r²SCAN+U predicts that Ca2FeRhO6 (space group P-1) has a spontaneous magnetization of 0.21 T and a spin polarization at EF of -100 %.